{"compound": "GaAl₅P₄As₂", "space_group": "Cm", "method": "DFT (r2SCAN)", "calculated bandgap [eV]": 1.92}
{"compound": "Zr₆AgAu", "space_group": "Pm3̄", "method": "SG4", "calculated bandgap [eV]": 0.00}
{"compound": "Sr₃Tl", "space_group": "P4/mmm", "method": "HSE12s", "calculated bandgap [eV]": 0.00}
{"compound": "Fr₂TeCl₆", "space_group": "Fm3̄m", "method": "DFT (r2SCAN)", "calculated bandgap [eV]": 2.95}
{"compound": "Pd₄PtSe", "space_group": "C2/m", "system": "same cell size and shape as Pd₄PtTe", "method": "MGGAC", "calculated bandgap [eV]": 0.00}
{"compound": "ordered Hf₀.₅Zr₀.₅NbN₂", "space_group": "P3m1", "method": "HSE06+D3(BJ)", "calculated bandgap [eV]": 0.00}
{"compound": "Mg₂ScWO₆", "space_group": "C2/m", "method": "AM05", "remark": "doubtful: a missing or small moment may come from starting with too little spin, or none", "calculated bandgap [eV]": 0.00}
{"compound": "TaC", "space_group": "P6̄2m", "method": "DFT (LDA)", "calculated bandgap [eV]": 0.00}
{"compound": "SrAsH", "space_group": "R3m", "system": "(0001) in-plane biaxial strain of -0.75%", "method": "hybrid DFT (HSE06)", "calculated bandgap [eV]": 1.30}
{"compound": "CaFeRhP₂", "space_group": "F222", "system": "ordered, space group I4̄m2", "method": "HSEsol", "calculated bandgap [eV]": 0.00}
{"compound": "Sr2Pb3O8", "space_group": "C2/m", "system": "on the lattice of Sr2Sn3O8", "method": "evGW@r2SCAN", "calculated bandgap [eV]": 3.50}
{"compound": "LaAuPb", "space_group": "P6₃mc", "system": "shear strain of +0.75% between the [11̄00] and [0001] directions", "method": "PBE0", "calculated bandgap [eV]": 0.00}
{"compound": "Ca₂Ir₄InGe₃", "space_group": "P4̄m2", "method": "hybrid DFT (HSE06)", "calculated bandgap [eV]": 0.00}
{"compound": "ordered Cu₂Hf₀.₅Zr₀.₅Se₃", "space_group": "Pm", "method": "rev-vdW-DF2", "calculated bandgap [eV]": 0.29}
{"compound": "Ru₉Pt", "space_group": "P6̄m2", "system": "external pressure of 5 GPa", "method": "LAK", "calculated bandgap [eV]": 0.00}
{"compound": "BaAgZn₆", "space_group": "P4/mmm", "method": "DFT (LDA)", "calculated bandgap [eV]": 0.00}